DFT results

| crystal | symmetry | case | functional | remark | result |
|---|---|---|---|---|---|
| BaCuTeO6 | P312, #149 | - | GGA-PBEsol | - | lowest q = 0 optical phonon frequency ν_opt (minus sign if imaginary) 88.97 1/cm |
| EuRu2Si2 | I4/mmm | - | optB86b-vdW+U | - | density of electronic states g(E) within roughly 0.4 eV on either side of the Fermi level 0.614 states/eV per atom; electron spin polarization in an energy window around EF 28.47 %; largest single-site spin moment (m_max) 6.695 Bohr magnetons |
| Au2Sn3 | P63/mmc, #194 | - | PET-MAD-S 1.6 (machine-learned potential) | - | modulus of rigidity (Hill average) 16.25 GPa; Young's modulus (Voigt–Reuss–Hill average) 45.63 GPa; C11 101.4 GPa; C12 67.02 GPa; C13 66.65 GPa; C33 112.5 GPa |
| vanadium(III) oxyfluoride | P41212, #92 | (001)-oriented surface, d_slab = 6.1 Å | HSE12 | doubtful: this k-mesh is coarse for a metal | ionization energy 5.94 eV |